Task: estimate the HSE06-D3(BJ)//r2SCAN+rVV10 result for the reaction O-H* + MoO2Cl2 → O-MoO2Cl* + HCl at a full inhibitor layer of butanethiol (bound by BuSH + OH* → C4H9S* + H2O; 3.8 per nm²), less one molecule per cell, on m-HfO2(-111) with surface hydroxyls present as bridging OH (2.3 nm⁻²) and terminal OH (2.3 nm⁻²) (in-plane cell area 1.31 nm²) (remark: not checked against measurements).
Answer: reaction energy between isolated reactants and isolated products -0.18 eV

Task: estimate the rev-vdW-DF2//r2SCAN+rVV10 result for the reaction WOCl4 → WOCl3* + Cl* at a full inhibitor layer of (dimethylamino)trimethylsilane (bound by SiMe3(NMe2) → SiC5H14N* + ½ H2; 2.0 per nm²), less one molecule per cell, on bare W(110) (1.48 nm² cell) (remark: not checked against measurements).
Answer: energy of the adsorbed products relative to the separated reactants -6.09 eV

Task: estimate the optB88-vdW//r2SCAN+rVV10 result for the reaction [C4H3S]* + Mo(CO)6 → [C4H3S]Mo(CO)5* + CO at a full inhibitor layer of thiophene (bound by thiophene → C4H3S* + ½ H2; 3.9 per nm²) on pristine (100) surface of TiN (in-plane cell area 1.78 nm²) (remark: not checked against measurements; other bonds change too).
Answer: energy of the adsorbed products relative to the separated reactants 0.55 eV and reaction energy between isolated reactants and isolated products 0.42 eV

Task: estimate the rev-vdW-DF2//r2SCAN+rVV10 result for the reaction Ru(tmm)(CO)3 → Ru(tmm)(CO)2* + CO* (Ru(tmm)(CO)3 = tricarbonyl(trimethylenemethane)ruthenium) at a full inhibitor layer of butanoic acid (bound by nPrCOOH → C4H7O2* + ½ H2; 6.1 per nm²) on bare Cu(111) (1.48 nm² cell) (remark: not checked against measurements; a product has no bond to the surface, and might desorb; a surface atom is drawn up, over an unknown barrier; the inhibitors move aside, over an unknown barrier).
Answer: energy of the adsorbed products relative to the separated reactants 2.33 eV